{"compound": "KLaPt2O4", "space_group": "P4/mmm, no. 123", "system": "temperature: 300", "method": "Boltzmann equation in PET-MAD, on a structure that the potential relaxed and DFT didn't", "fractional contribution of the wave-like channel to κ_ph at T = 300 K from the BTE using a machine-learning potential (MLP) [%]": 4.02, "τ_4ph⁻¹/τ_tot⁻¹ for heat-carrying phonons at T = 300 K (machine-learned potential, Boltzmann equation) [%]": 10.4, "cutoff MFP giving half of the total lattice thermal conductivity at 300 K by the BTE with a machine-learned force field [nm]": 15.8, "κ_L along a at 300 K (MLIP, BTE) [W/(m K)]": 9.29, "phononic thermal conductivity κ_ph parallel to the crystallographic b axis at 300 K from the BTE with a machine learning potential (MLP) [W/(m K)]": 9.29, "c-axis κ_lat at 300 K from Boltzmann transport with a machine-learned force field [W/(m K)]": 0.86}